Simulation summary

orthorhombic Mg3PtIn (No. 59) by r2SCAN -> modulus of rigidity 27.0 GPa, elastic modulus 71.2 GPa, Poisson ratio 0.32, volumetric mass density 6.23 g/cm³, B 64.6 GPa, universal anisotropic index 0.66
monoclinic MnCoC (No. 14) by r2SCAN -> saturation magnetization 1.41 T, P(EF) -37 %